First-principles data

Q: What does LAK on r2SCAN geometries give for an O atom (bonded to 2 Ga; 3.86 Å from the defect) at an O vacancy holding one H (charge -1; as H on metal; the missing O was bonded to 1 In, 1 Ga and 1 Zn; nearest metals Zn at 1.5 Å, Ga at 2.0 Å, In at 2.8 Å, In at 3.2 Å and Ga at 3.3 Å) in amorphous InGaZnO4 (cooled at 270 K/ps) (remark: such values missed their lab check; a learned potential made the glass; it may ionize in a larger cell; metals trap two of the electrons, and in HSE06 such forms are almost never as stable as charge +1)?
A: The ¹⁷O C_Q is -5.60 MHz.